DFT-r2SCAN predicts that a neutral vacant palladium site (Va_Pd) (site 1 of 3) in Pt3Pd5 (#166) (32-atom cell, Pt-rich) has a defect formation energy of 0.92 eV.
DFT-r2SCAN predicts that a lithium-for-copper substitution (Li_Cu) in Cu2In2Sb (#12) (1 in 12) (remark: doubtful) has a substitution energy E_sub of -0.72 eV.
DFT-HSE06 gives a neutral Bi-on-S antisite (3-fold site) in MnBiS2Br (C2/m) (30-atom cell) (remark: not the ground state) a computed width of the largest electronic gap close to EF of 0.648 eV, a computed ε(lowest unoccupied) − ε(highest occupied) of 0.000 eV, a net spin magnetization integrated over the cell of 29 μB and a largest atomic spin magnetic moment of 4.543 μB.
PET-OMat-S (machine-learned potential) gives Sc4AgCu (#123) an atomic volume of 20.9 Å^3/atom.
r2SCAN+rVV10 gives an isolated sheet of MoSeTe (#44) (2 layers) an average nearest-neighbor distance ⟨dNN⟩ of 2.590 Å, a thickness between the outermost atoms of 10.60 Å and an average spacing between adjacent layers of 6.911 Å.
DFT-HSE06 predicts that a (010)-oriented surface of Sr3InAlSi2 (#44) (9.5 Å film) (remark: doubtful: it includes the strain energy of another functional's geometry) has a surface energy of 0.80 J/m².
HISS gives In2CuMnS4 (#121) a largest atomic spin magnetic moment of 4.462 μB.
DFT-HSE06 predicts that Ba2Ir2S3O (#6) has a computed bandgap energy of 0.00 eV.
HSE06@PBE predicts that the (100) surface of stishovite (SiO2) (P42/mnm) (4.2 Å film) has an ionization potential (IP) of 10.24 eV. In the lab, SiO2 (amorphous) shows an ionisation energy of 9.4 eV.
DFT-PBEsol predicts that ScNbCo2Sb2 (Pmn21) has a Debye characteristic temperature from elastic data of 415.0 K.
DFT-PBEsol gives a (10-10)-oriented surface of Fe2Co3Ge (#164) (13.8 Å film) a surface energy of 2.59 J/m².
DFT-r2SCAN predicts that CsLiCd3O4 (#8) has a ΔHf of -1.36 eV per atom.
PET-OMat-S (machine-learned potential) gives Co4Pd8Ni3Pt (#160) a single-crystal elastic constant C44 of 61.11 GPa, a maximum phonon frequency at Γ (simulation cell) of 269.9 cm^-1, an isotropic Poisson ratio (VRH) of 0.326, a longitudinal sound speed in the polycrystalline material of 4.888 km s⁻¹, a transverse wave speed cT in a polycrystalline solid of 2.484 km s⁻¹ and a Debye characteristic temperature from elastic data of 347.5 K.
DFT (LDA) predicts that a (10-10)-oriented surface of Mn5Rh (#189) (15.1 Å film) (remark: doubtful: it includes the strain energy of another functional's geometry) has a surface energy of 3.78 J/m².
WC predicts that a tin-for-thallium substitution (Sn_Tl) in Na2AgTlF6 (#146) (1 in 4) (remark: doubtful: it includes the strain energy of another functional's geometry) has a substitution energy E_sub of -2.61 eV.
DFT-r2SCAN predicts that Mg2Zn3S4Se (I-4m2) has a hole conductivity effective mass (directional harmonic mean) of 0.533 m0.
DFT-HSE06 predicts that a phosphorus-for-indium substitution (P_In) in chalcopyrite AgInTe2 (1 in 8) (remark: doubtful: it includes the strain energy of another functional's geometry) has a substitution energy E_sub of 2.85 eV.
DFT-r2SCAN predicts that an arsenic-for-germanium substitution (As_Ge) in TaW4Ge2Si8 (#139) (25% As) has a lattice constant a of 3.244 Å, a c-axis length of 39.74 Å, a ⟨d⟩ from the doped site to its 10 NNs of 2.705 Å and a volume change per atom of 0.123 %.
BEEF-vdW predicts that ZrNiSi (#139) (remark: doubtful: it includes the strain energy of another functional's geometry) has a ΔHf of -0.82 eV per atom.
SevenNet-0 (machine-learned potential) gives RbK2H2F (#139) a ΔHf of -0.99 eV per atom.
BEEF-vdW gives ScAgCuIn (#216) a DOS within ~0.4 eV of EF of 0.389 states/eV per atom.
DFT-r2SCAN gives TiAl2 (P63/mmc) a lattice constant a of 5.115 Å, a c-axis length of 8.371 Å, a crystal density of 3.566 g/cm³, an average nearest-neighbor distance ⟨dNN⟩ of 2.671 Å and a smallest interatomic separation of 2.484 Å. In the lab, TiAl2 (I41/amd) shows a density of 3.512 g/cm³ (X-ray density).
DFT-PBEsol gives Ba3Au4 (#71) a DOS within ~0.2 eV of EF of 0.591 states/eV per atom, a shear modulus (VRH average) of 15.51 GPa, a Hill-averaged Young's modulus of 41.24 GPa, an isotropic Poisson ratio (VRH) of 0.330, a longitudinal sound speed in the polycrystalline material of 2.545 km s⁻¹ and a transverse wave speed cT in a polycrystalline solid of 1.283 km s⁻¹.
DFT-HSE06 predicts that a germanium-for-gallium substitution (Ge_Ga) in Ti3Pt2Ga (#123) (1 in 4) has a DOS within ~0.4 eV of EF of 0.692 states/eV per atom.